Computed values

The (110) face of Cu2HgS2Se2Si in #42 (8.3 Å film) was studied in PBEsol+D3(BJ) (remark: doubtful: it includes the strain energy of another functional's geometry), where its surface energy equals 0.94 J/m².
The (10-10) surface of Sc8Te in P-62m (21.7 Å film) was studied in PBEsol, where its work function equals 3.38 eV.
The (0001) face of Co3Ni3Pt in #176 (10.2 Å film) was studied in PBEsol+DMFT, where its largest lasting moment of a d shell in the paramagnet equals 1.528 μB, its largest instantaneous moment of a d shell equals 1.862 μB and its mass enhancement of the quasiparticles equals 3.146.
An Y_i^{0} center in AgAuIn3PtY3 in #143 (27-atom cell) was studied in r2SCAN, where its density of states within about 0.4 eV of the Fermi level equals 0.420 states/eV per atom.
A Sc_Ti center in C4Hf2SiTi in #156 (1 in 4) was studied in BLYP (remark: doubtful), where its net spin moment of the cell equals 0.009 μB and its largest spin moment on one atom equals 0.001 μB.
Within SOGGA, a neutral Mo vacancy (site 2 of 3) in TiMo3Se4Te4 in P3m1 (36-atom cell) (remark: doubtful) is found to have a net spin moment of the cell of 0.000 μB.
Within r²SCAN+D3(BJ)-ATM, the (11-20) face of rhombohedral strontium uranate (7.8 Å film) is found to have a calculated band gap of 2.19 eV.
Within r2SCAN, La2AlSi in Amm2 is found to have a lattice constant a of 4.137 Å, a lattice constant b of 4.607 Å and a lattice constant c of 11.61 Å.
Within PBEsol, a Pb_Al center (next to 1 Au and 3 Ge) in Al4AuCaGe2 in #166 (1 in 16) is found to have a density of states within about 0.4 eV of the Fermi level of 0.200 states/eV per atom.
Within MACE-MPA-0 (machine-learned potential), the (110) surface of CaMgY2 in P4/mmm (10.6 Å film) is found to have a surface energy of 0.69 J/m².
A Sn_Au^{0} center (site 3 of 4) in Ag2Au9Sn in #123 (24-atom cell, from the pure elements) was studied in vdW-DF3-opt1 (remark: doubtful: it includes the strain energy of another functional's geometry), where its formation energy equals -0.34 eV.
The (10-10) face of Cu4Pd7Ti in #164 (7.4 Å film) was studied in r²SCAN+SOC (remark: doubtful: it includes the strain energy of another functional's geometry), where its surface energy equals 1.63 J/m².
Within r2SCAN, a Ga_Zn center in NaPZn in #194 (1 in 8) is found to have a lattice constant a of 4.005 Å, a lattice constant c of 8.721 Å, a mean distance from the doped site to its 3 nearest neighbours of 2.340 Å and a change in volume per atom of 1.532 %.
A V_In^{0} center (site 5 of 5) in As3In5P2 in #8 (30-atom cell, from the pure elements) was studied in PBEsol (remark: doubtful), where its formation energy equals 3.38 eV.
A Ti_i^{0} center in Hf2N3Ti2 in #2 (35-atom cell) was studied in HSEsol, where its density of states within about 0.4 eV of the Fermi level equals 0.327 states/eV per atom.
A S_i^{0} center in HgSSe2Zn2 in #119 (30-atom cell, from the pure elements) was studied in vdW-DF3-opt1 (remark: doubtful: it includes the strain energy of another functional's geometry), where its formation energy equals 0.92 eV.
The (11-20) face of CHf2Mg in #166 (9.8 Å film) was studied in PBEsol, where its density of states within about 0.2 eV of the Fermi level equals 0.721 states/eV per atom.
Within vdW-DF-C09, a neutral Hf vacancy (next to 4 S and 2 Se) in Hf3TaS2Se6 in P2/m (36-atom cell) (remark: doubtful: the cell, or its vacuum, may be too small for this result) is found to have a density of states within about 0.4 eV of the Fermi level of 0.189 states/eV per atom.
Within r²SCAN+D3(BJ)-ATM, a Si_B center in a sheet of boron monoselenide (1 in 32) is found to have a net spin moment of the cell of 1 μB and a largest spin moment on one atom of 0.065 μB.
In2Ni in #225 was studied in PBEsol (remark: doubtful), where its density of states within about 0.4 eV of the Fermi level equals 0.408 states/eV per atom.
The (100) face of CuGe2IrLa in #119 (8.3 Å film) was studied in HSE06 (remark: doubtful: it includes the strain energy of another functional's geometry), where its surface energy equals 1.17 J/m².
A V_Pd^{0} center (12-fold site) in Pd5SeSn in #123 (28-atom cell) was studied in r²SCAN+rVV10, where its density of states within about 0.4 eV of the Fermi level equals 0.565 states/eV per atom.
Within HSE06, the (110) surface of Ru2Ni2Cu in I4/mmm (3.7 Å film) is found to have a work function of 4.80 eV.
Fe substituting for Pd (site 2 of 2) in TiAl3-type Pd3In in I4/mmm (1 in 24) was studied in r2SCAN (remark: doubtful), where its substitution energy equals 0.90 eV.
Within r2SCAN, BeCl3Cs in #12 is found to have a formation energy of -1.97 eV per atom.
Within HSE12s, the (100) face of MoO3Y in #62 (8.8 Å film) (remark: not the ground state) is found to have an electron affinity of 2.61 eV.
Within BEEF-vdW, TiRu4Ge3 in I4/mmm (remark: doubtful: it includes the strain energy of another functional's geometry) is found to have a formation energy of -0.42 eV per atom.
Within LDA, a Sb_Ge center in CaGe2P2 in #166 (1 in 14) (remark: doubtful: it includes the strain energy of another functional's geometry) is found to have a substitution energy of 0.89 eV.
Within r²SCAN+D3(BJ)-ATM, a S_Cl center in a sheet of AlCl6In (1 in 24) is found to have an electron affinity of 6.30 eV.
The (11-20) face of Co3Ni2Pd in #156 (6.3 Å film) was studied in r²SCAN+rVV10, where its density of states within about 0.2 eV of the Fermi level equals 0.841 states/eV per atom, its spin polarisation near the Fermi level equals -65.30 % and its largest spin moment on one atom equals 2.173 μB.
Within HSE06, the (110) face of BiIn2Sb in #122 (4.7 Å film) is found to have an electron affinity of 3.48 eV.
Hf2N4NbV in #8 was studied in MACE-MPA-0 (machine-learned potential), where its volume equals 11.0 Å³ per atom.